DFT results

With r2SCAN meta-GGA, we obtain for HMn2O8Rh3 (P21/m) a maximum on-site magnetic moment of 2.93 Bohr magnetons, a saturation magnetisation μ_0M_s of 0.00 T, an absolute value of the spin polarization at EF of 0.00 % and an energy gain of the FM state over the most stable alternative spin configuration of -141 meV per magnetic atom. With r2SCAN+U, we obtain for the molybdenum oxide MoO2 (Fm-3m) a maximum on-site magnetic moment of 1.32 Bohr magnetons, a saturation magnetisation μ_0M_s of 0.77 T and an energy gain of the FM state over the most stable alternative spin configuration of 25 meV per magnetic atom. With r2SCAN meta-GGA, we obtain for Co2Ni (Cmcm) a maximum on-site magnetic moment of 1.94 Bohr magnetons, a saturation magnetisation μ_0M_s of 1.58 T, an absolute value of the spin polarization at EF of 61 % and an energy gain of the FM state over the most stable alternative spin configuration of 148 meV per magnetic atom. Calculations on Pd2AuGaO5 (P-3m1) with r2SCAN meta-GGA (remark: the magnetic order is undecided) yield a maximum on-site magnetic moment of 0.26 Bohr magnetons, a saturation magnetisation μ_0M_s of 0.00 T, an absolute value of the spin polarization at EF of 1 % and an energy gain of the FM state over the most stable alternative spin configuration of 0.0 meV per magnetic atom. Calculations on the magnesium scandium tungsten telluride MgSc2WTe6 (C2/m) with r2SCAN+rVV10 (remark: the magnetic order is undecided) yield a maximum on-site magnetic moment of 1.53 Bohr magnetons and a saturation magnetisation μ_0M_s of 0.08 T. With r2SCAN meta-GGA, we obtain for Ni2Pd11Sb2 (C2/m) (remark: the magnetic order is undecided) a maximum on-site magnetic moment of 1.10 Bohr magnetons, a saturation magnetisation μ_0M_s of 0.14 T and an absolute value of the spin polarization at EF of 36 %. With r2SCAN meta-GGA, we obtain for MnAl2VSe5 (P3m1) a maximum on-site magnetic moment of 4.35 Bohr magnetons, a saturation magnetisation μ_0M_s of 0.00 T and an energy gain of the FM state over the most stable alternative spin configuration of -38.4 meV per magnetic atom. Calculations on ScNbFe3Ni (R3m) with revTPSS yield a maximum on-site magnetic moment of 1.56 Bohr magnetons, a saturation magnetisation μ_0M_s of 0.00 T, an absolute value of the spin polarization at EF of 0.00 % and an energy gain of the FM state over the most stable alternative spin configuration of -29 meV per magnetic atom.